[PBEsol] orthorhombic Hf₄Zr₂FeAs₂ (Amm2): heat of formation = -0.68 eV atom⁻¹
[r2SCAN] rhombohedral CuGaSi₂O₆ (R3), -1% biaxial strain in the (0001) plane: strain energy = 3.259 meV per atom, average in-plane normal stress (+ tensile, − compressive) = -5.513 GPa